Computed values

According to HSE06, Mg₆Te₅Se in C2/m, monoclinic has a mean distance d_avg of the 6 nearest atoms from the Te site of 2.952 angstrom.